Computed values

Q: What does PET-OMat-S (machine-learned potential) give for a neutral C interstitial defect in Mg₈ScPt₆ in R3̄, No. 148 (30-atom supercell, referenced to the pure elements)?
A: The formation energy is 2.52 eV.

Q: What does WC give for a neutral As interstitial in In4Ga4As3Sb5 in Pmm2 (32-atom cell, from the pure elements) (remark: doubtful: it includes the strain energy of another functional's geometry)?
A: The formation energy is 2.07 eV.

Q: What does r2SCAN give for a neutral Nb-on-Hf antisite in HfNb2VC4 in I4/mmm (32-atom cell, from the pure elements)?
A: The formation energy is 0.75 eV.

Q: What does r2SCAN give for a neutral O-site vacancy (site 3 of 3) in Sr₃IrO₆ in P2₁/c, No. 14 (40-atom supercell, referenced to the pure elements) (remark: not the ground state)?
A: The formation energy is 3.15 eV.

Task: estimate the MACE-MPA-0 (machine-learned potential) result for a neutral Sc-site vacancy (next to 1 Cu, 4 Ir, 3 Mg and 6 Sc) in MgSc₄Ir₂Cu in R3̄m, No. 166 (32-atom supercell, referenced to the pure elements).
Answer: formation energy 0.93 eV

Q: What does r2SCAN give for a neutral In-site vacancy (site 2 of 2) in In₃Ga₂P₅ in C2, No. 5 (30-atom supercell, referenced to the pure elements)?
A: The formation energy is 4.67 eV.

Task: estimate the optB88-vdW result for a neutral Zr interstitial in Zr₂Sn₂S₇Se in Pm, No. 6 (24-atom supercell, referenced to the pure elements) (remark: doubtful: it includes the strain energy of another functional's geometry).
Answer: formation energy -3.57 eV

Task: estimate the r2SCAN+SOC result for a neutral C interstitial defect in HfZr₃NbN₅ in I4mm, No. 107 (50-atom supercell, referenced to the pure elements) (remark: doubtful: it includes the strain energy of another functional's geometry).
Answer: formation energy 5.60 eV

Task: estimate the PBEsol result for a neutral Te-site vacancy (next to 1 Ga and 5 In) in In₅Ga₃Te₈ in I4/mmm, No. 139 (32-atom supercell, referenced to the pure elements).
Answer: formation energy 1.58 eV

Task: estimate the r2SCAN result for a neutral Na vacancy (site 2 of 2) in KNa2BiBr6 in R3 (30-atom cell, from the pure elements).
Answer: formation energy 4.50 eV

Q: What does PBEsol give for a neutral Ti vacancy (site 1 of 2) in Zr2Ti2CrN5 in I4mm (50-atom cell, from the pure elements) (remark: not the ground state)?
A: The formation energy is 3.84 eV.

Q: What does PET-MAD-S 1.6 (machine-learned potential) give for a neutral Mo-site vacancy (8-fold site) in WMoSTe₃ in Pm, No. 6 (24-atom supercell, referenced to the pure elements) (remark: doubtful: it includes the strain energy of another functional's geometry)?
A: The formation energy is 2.17 eV.